Simulation summary

We ran r2SCAN on the (110) surface of TaMo3 (Fm-3m) (13.4 Å film) and found that its work function is 4.5 eV.

When the (11-20) WC-type ruthenium monoboride surface (7.1 Å film) is calculated with HSE06, the work function is 4.3 eV.

When the (110) YScCu2 surface (P4/mmm) (9.4 Å film) is calculated with vdW-DF-cx, the work function is 3.4 eV.

When the (001) MgAgF4 surface (P2_1/c) (8.1 Å film) is calculated with LDA, the work function is 7.2 eV.

When the (0001) Sc4Rh2Ga surface (R-3m) (14.5 Å film) is calculated with HSE06, the work function is 2.8 eV.

We ran PBEsol on the (110) ScAuZnIn surface (F-43m) (9.4 Å film) and found that its work function is 4.3 eV.

We ran PBEsol on the (110) surface of UCo (I213) (13.2 Å film) and found that its work function is 3.5 eV.

We ran r2SCAN on the (110) surface of RuPdGa2 (Fm-3m) (8.5 Å film) and found that its work function is 4.8 eV.